the transition state of the gas-phase protolysis WHCp2I + HI → WCp2I2 + H2, singlet path; ωB97X-D3(BJ); forming H–H bond length 0.77 Å; H-H Mayer bond order (forming bond) 0.80
clausthalite (lead monoselenide), Pt(i); DD-RSH-CAM (remark: a lower state may be missing; this method missed its lab check); sole stable charge state 0.00 e
4H-carborundum (No. 186), Rh(Si), 4H polytype, charge -1, spin 1, on the hexagonal site of Si, about Cs symmetry, nucleus: C with 3 Si at 1.83 Å and 1 Rh at 2.08 Å, 2.08 Å from the atom with the most spin; PBEsol on HSE06 geometries (remark: the ground state is unsure); isotropic ¹³C hyperfine coupling constant 15.0 MHz; dipolar part of the ¹³C hyperfine interaction, (A∥ − A_iso)/2 6.55 MHz; atomic spin population (Voronoi partitioning) 0.176 electrons
non-crystalline In-Ga oxide of metal composition In:Ga = 2:1, 12 non-hydroxyl O atoms (those within 4 Å of the defect) at interstitial H (charge -1; as a hydroxyl; nearest metals In at 2.1 Å, In at 2.4 Å, In at 2.4 Å, In at 2.7 Å and In at 2.8 Å); r2SCAN meta-GGA (remark: not checked against measurements; a learned potential made the glass; the structure isn't a minimum in HSE06; it may ionize in a larger cell; metals trap two of the electrons, and in HSE06 such forms are almost never as stable as charge +1; without the cell's charged background, about 0.2 eV higher per unit of positive charge); mean O 1s ΔBE (initial state, same atoms, defective minus defect-free) -0.07 eV
rock salt GaN with Zn on 25% of the cation sites and Ge on 25% of the cation sites, stress-free, one quasi-random Ga24Zn12Ge12N48 cell; r2SCAN+rVV10; Ga effective coordination number 5.8; average bond length of Ga 2.103 Å; Ge effective coordination number 5.7; average bond length of Ge 2.024 Å; Zn effective coordination number 5.9; average bond length of Zn 2.188 Å
bare Pd(111), ordered monolayer of the carboxylic acid C19H38O2 (R-COOH → RCOO* + ½ H2, R = octadecyl), 5.09 molecules per nm², 1 per cell; rev-vdW-DF2 (remark: r2SCAN+rVV10's magnetism here may be an artefact); tail gauche bond count 0 per cell; mean molecule–substrate bond count 2 per molecule; mean bonding distance between oxygen in the molecule and palladium in the surface 2.09 Å
the reaction cyclo[C(CHCH2)CCHCHCH]* → cyclo[C(CHCH2)CCCHCH]* + H* on Al-terminated NiAl(100); rev-vdW-DF2; breaking C-H bond distance at the TS 1.71 Å; absolute value of the transition-state imaginary frequency, frozen slab 1124 cm^-1; net Bader charge of the adsorbate at the transition state -3.52 e; ZPE difference between transition state and initial state -0.19 eV
Al(Me-amd)(C2H5)2 adsorbed on Al/Cu-terminated η2-CuAl(001) (axes b < c < a), Me-amd: N,N'-dimethylacetamidinate; rev-vdW-DF2; ZPE change on adsorption 0.03 eV; net QTAIM charge on the adsorbate -1.64 e; ΔWF on adsorption, 1.48 nm² per adsorbate -0.16 eV; maximum harmonic vibrational wavenumber of the adsorbate 3007 cm^-1
bare Mo(110), band of the C-C stretch of CH bonded to two C and Ru (mixed with the bend of CH bonded to two C and Ru; the higher in wavenumber of 2 such; 2 modes per cell) at the reacting site after the step RuCp2 → Ru(C5H5)* + C5H5*, 1.1 nm² cell; DFT (PBEsol) (remark: such values missed their lab check in r2SCAN+rVV10; the product may have lower forms); intensity-weighted centroid of the harmonic frequencies 1352 cm^-1
orthorhombic hafnium(IV) oxide (No. 29), H(i)–O(i) pair, charge -3, C1 symmetry, local vibrational mode: the 2nd highest of 4; RPBE at r2SCAN's lattice; vibrational wavenumber in the harmonic approximation using a cell with 96 sites and a single k point 1267 cm^-1
P substituting for Si at the coincidence interface of C54 TiSi2(001) with N-terminated TiN(111), one solute atom per 1.38 nm², matched at 7:19 surface cells, rotated by 4.2°, TiN strained by -3.1% and -3.6%, with a the shortest axis and c the longest; DFT (PBEsol) (remark: the same calculation in r2SCAN missed its lab check; an idealized interface, with no sites tried inside the TiN; may depend strongly on the coverage; the conductor would break within itself first; the fracture surfaces are metastable); change in ideal work of separation per segregant atom, Rice-Wang thermodynamic model, segregant on the TiSi2 fracture surface (negative if embrittling) -1.14 eV
pristine Si(100) in the p(2×2) asymmetric-dimer structure, one impact of a neutral 25 eV Ar atom, incident at 75° from the normal, on a line that passes 0.90 Å from Si at the top and 1.96 Å from Si 0.7 Å below the top, slab at 0 K; RPBE on r2SCAN geometries (remark: not checked against measurements; one trajectory, not a mean; too near zero to tell its sign); residual energy change ΔE (relaxed slab and departed species at rest minus unperturbed slab and free projectile) 0.41 eV
missing O atom near the interface of a GeO2 film on Ge(001), 5.1 Å into the amorphous GeO2 from interface 2, total charge 0, reaction: Ge-Ge + HF → Ge-F + H-Ge; r2SCAN meta-GGA (remark: one path at one site in one model; may include a change elsewhere in the stack; not checked against measurements); forward activation energy 1.22 eV; reverse reaction barrier 2.05 eV; reaction energy -0.83 eV
hexagonal tantalum disilicide (No. 180), O(i) migration, highest saddle point along the three-dimensional migration path, O adjacent to 2 Si and 1 Ta; r2SCAN meta-GGA; minimum O-Si distance 1.70 Å; minimum O-Ta distance 2.00 Å; d(O–nearest ideal Si site) 1.43 Å; jump length of O 3.10 Å
bare GaN(10-10), etch step PF3(g) → F (on 1 Ga) + PF2 (on 1 Ga and 1 N), with the surface's Ga-N formed, and Ga-N parted (PF3 breaking its P-F bond), 0.99 nm² cell; r2SCAN+rVV10 (remark: not checked against measurements); energy of the product state with respect to the non-interacting reactants -2.20 eV
tetragonal zirconium(IV) silicate (No. 141), B(i) migration, path: the lowest for long-range travel, charge -1; DD-r2SCAN (remark: not checked against measurements); migration energy barrier 1.29 eV
pristine Ge(100) in the p(2×2) asymmetric-dimer structure, band of the symmetric N-C stretch of CH3 bonded to N (one mode per cell) at the reacting site after the step SiMe3(NMe2) → SiMe3* + NMe2*, 1.3 nm² per periodic cell; r2SCAN+rVV10 (remark: the product may have lower forms); average length of the stretching bonds 1.452 Å; Cartesian spring constant between the bonded atoms along the internuclear axis 20.2 eV/Å²
Al7BN8 (Cm), Gd on Al's site, an ordered alloy, on the 4b site with 4 N neighbours at a mean 1.90 Å; r2SCAN meta-GGA; closest gadolinium–nitrogen distance, charge state +2 2.16 Å; off-center distance of the Gd dopant, charge state +2 0.78 Å; closest gadolinium–nitrogen distance, charge state 0 2.15 Å; off-center distance of the Gd dopant, charge state 0 0.06 Å; closest gadolinium–nitrogen distance, charge state -1 2.20 Å; off-center distance of the Gd dopant, charge state -1 0.11 Å
non-crystalline Al2O3 carrying 7.2 OH per nm² of surface, C atom (bonded to 2 H, O and C; one of 4 alike) of intact adsorbed Hf(OEt)4, areal coverage of 0.45 per square nanometer; HSE06 ΔSCF on r2SCAN+rVV10 geometries (remark: its lab check passed, but had no case like this; one small patch, and a learned potential made the glass; the surface is metastable, as it has a lower form; a bond of the surface opens); BE(C 1s) relative to E_vac of the surface prior to adsorption (single-line experimental calibration) 290.88 eV
SiH3Br/HfSi(210) (Si termination, lattice parameters b < c < a); optB88-vdW//rev-vdW-DF2 (remark: the same calculation in rev-vdW-DF2 missed its lab check; some starts fell apart, so it may be short-lived); adsorbate binding energy (negative = attractive) -1.67 eV; formation energy w.r.t. SiH4(g) + HBr(g) + H2(g) -2.43 eV
Ir(CH2CHCH2)3(a) → Ir(CH2CHCH2)2(CH2CHCH)(a) + H(a) on the Ir(111) surface with a preadsorbed oxygen density of 7.4 atoms/nm², slab cell with a surface area of 1.61 nm²; RPBE//rev-vdW-DF2 (remark: the barrier may be too low, as DFT didn't follow the whole path; any barrier to entering the layer is left out); transition-state energy referenced to the vapor-phase reactant 1.30 eV
pristine AlN (10-10) facet, surface Al atom (bonded to 3 N, and to Cl of the adsorbate; 0.1 Å above the adsorbate-free surface's top heavy atom) beside reacted Cl2 (split into Cl (on Al) and Cl (on N)), areal coverage of 1.08 per square nanometer; r2SCAN ΔSCF on r2SCAN+rVV10 geometries (remark: its lab check passed, but had no case like this; other products may be lower); aluminum 2p3/2 core-electron binding energy shift (ΔCEBE) from the same level in the substrate 1.09 eV; initial-state contribution to the Al 2p3/2 core-level shift relative to the substrate peak 0.88 eV; final-state contribution to the Al 2p3/2 core-level shift relative to the substrate peak 0.21 eV
hexagonal La2O3 (P-3m1), N on O's site next to Si on La's site, charge -1, spin 1/2, on the O site with 4 La at a mean 2.39 Å, about C1 symmetry, nucleus: N with 1 Si at 1.70 Å and 3 La at 2.50 to 2.58 Å, part of the defect, 4.24 Å from the atom with the most spin; r2SCAN on HSE06 geometries (remark: this charge is never the stable one; the cell is far too small for this state); e²Qq/h (¹⁴N) 0.77 MHz; atomic spin population (Voronoi partitioning) 0.001 electrons
hexagonal Ti2AlC (No. 194), V_C–Ar complex, Ar at a site neighboring 6 Ti; r2SCAN meta-GGA (remark: rough, from a coarse k-mesh); relaxation volume 5.6 Å^3